[r²SCAN] (01-12)-oriented N2Ti3 surface [R-3c] (remark: on (01−12), with the saddle 0.68 eV below the gas): r2SCAN activation energy for H2O dissociation from the gas phase = 0.00 eV